First-principles data

We ran optB88-vdW on HfMoSe4 (P-3m1) (+0.75% biaxial strain in the (0001) plane) and found that its average DOS within approximately ±0.4 eV of the Fermi level is 0.191 states/eV per atom.